Within r²SCAN, CaPdH2 [P4/mmm] is found to have a theoretical band gap of 0.00 eV.
Within VASP (PBE) and PyCCE, the NV⁻ center in diamond with 0.8% ¹³C under (−2, +2, +2)% strain is found to have an isotropic part of the ¹³C hyperfine tensor at C1 of 105 MHz, a number of nuclear quantum memories per colour centre of 0.238 and a FID time T2* of 3.01 µs.
Na2ZnGeO4 [Pc] was studied in HSE06, where its theoretical band gap equals 4.56 eV.
⅓ Br + ⅓ CN + ⅓ I on Si(111) at −2% strain was studied in HSE06, where its vacuum level relative to the conduction band minimum equals 5.56 eV.
Within DD-r²SCANH with spin-orbit coupling, Si5O(AsO4)6 [R-3] is found to have an excess of the smallest direct bandgap over the fundamental bandgap at the DD-r2SCANH level of 0.00 eV.
Within PBEsol, Mg3Hf3Pd2 [P4/mmm] is found to have a density ρ of 8.92 g/cm3 and a DOS(EF) of 0.57 per eV per atom.
The (10-12) surface of RaPdZn [P63/mmc] was studied in r²SCAN, where its surface energy equals 0.52 J/m2.
a CuAl7As8(311) slab [F-43m] was studied in r²SCAN, where its surface energy equals 0.94 J/m2.